{"formula": "rhombohedral YMoF6", "sg": "R-3, rhombohedral", "xc": "r²SCAN+U", "density [g/cm³]": 3.47, "energy above competing phases [meV/atom]": 53}
{"formula": "tetragonal Li4BaPd2", "sg": "I4/mmm, tetragonal", "xc": "r²SCAN", "density [g/cm³]": 4.79, "energy above competing phases [meV/atom]": 145, "cohesive energy [eV/atom]": 2.55, "states at Fermi level [per eV per atom]": 0.46}
{"formula": "tetragonal Sr2FeO4", "sg": "I4/mmm, tetragonal", "xc": "r²SCAN", "density [g/cm³]": 5.37, "energy above competing phases [meV/atom]": -22, "cohesive energy [eV/atom]": 5.33, "states at Fermi level [per eV per atom]": 0.11}
{"formula": "orthorhombic Ho2Ni2Cd3", "sg": "Cmmm, orthorhombic", "xc": "r²SCAN", "density [g/cm³]": 9.23, "energy above competing phases [meV/atom]": 17, "states at Fermi level [per eV per atom]": 0.49}